GFN1-xTB (tight binding) run on TaW7 in P4/mmm finished: GH = 156.1 GPa, VRH Young's modulus = 403.1 GPa, C11 = 562.8 GPa, C12 = 151.4 GPa, C13 = 251.8 GPa, C33 = 462.2 GPa
r2SCAN meta-GGA run on Al4CdZnO8 in C2/m (remark: doubtful) finished: mh* (harmonic average over directions) = 1.704 m_e
DFT (PBEsol) run on GaLi3 in Fm-3m, pressure: 3 GPa finished: average volume per atom = 14.2 Å³/atom
DFT (PBEsol) run on Mo3W2Ta in P4/mmm finished: average volume per atom = 15.8 Å³/atom
BEEF-vdW run on Mg4Se3Te in R3m (remark: without LO-TO splitting) finished: highest-frequency Γ mode without LO–TO splitting = 319 cm⁻¹
DFT (PBEsol) run on V2WC2Si in P6_3/mmc finished: average volume per atom = 10.9 Å³/atom
r2SCAN meta-GGA run on Zr3Hf5S4 in Cm finished: ρ = 9.101 g/cm³, average nearest-neighbor distance ⟨dNN⟩ = 2.589 Å, unit-cell parameter a = 12.00 Å, b lattice parameter = 6.924 Å, unit cell dimension c = 5.685 Å, lattice parameter β (conventional cell) = 90.04 deg
HSE06 hybrid DFT run on Au4FeSc in P4/mmm (remark: doubtful: the run may have ended in a false, metastable or unconverged electronic or spin state) finished: density of states within about 0.4 eV of the Fermi energy = 0.325 states/eV per atom, spin polarisation in the vicinity of the Fermi level = -7.64 %, max. atomic spin moment ms = 3.641 μB
DFT (PBEsol) run on Hg2Mg2S3Se in R3m, under biaxial strain of -3% in the (11-20) plane (remark: without LO-TO splitting) finished: highest-frequency Γ mode without LO–TO splitting = 362 cm⁻¹
DFT (PBEsol) run on Ru2Mo2CN in Pm finished: ρ(300 K) = 47.5 uOhm cm
DFT (PBEsol) run on Pd2TaP2 in P-3m1 finished: lowest zone-center optical phonon frequency (negative if imaginary) = 118.5 cm⁻¹
HSE06 hybrid DFT run on CdLiRbSe2 in I-4m2 finished: theoretical bandgap energy = 2.44 eV
r2SCAN+rVV10 run on Nb8AsP7 in Cmm2 finished: average volume per atom = 16.1 Å³/atom
DFT-LDA run on W2HfO8 in P-3m1 (remark: doubtful: it relaxed to a cell whose proportions differ from the given one's by over 8%) finished: average volume per atom = 15.3 Å³/atom
r2SCAN+D3(BJ)-ATM run on bcc Na, under biaxial strain of -2.25% in the (111) plane finished: bulk resistivity × MFP, basal plane = 13.68 10⁻¹⁶ Ω m², c-axis resistivity–mean free path product = 13.74 10⁻¹⁶ Ω m², mean in-plane stress (negative in compression) = -0.395 GPa
SCAN+rVV10 run on V2Mg2O7 in C2/m finished: mh* (harmonic average over directions) = 2.042 m_e